compound & case & theory & Cr displacement from the ideal lattice site [Å] \\
\hline
zinc blende GeSi & Cr on the Ge site, ordered structure, neutral charge state, 2 unpaired electrons & DFT-r2SCAN & 0.00 \\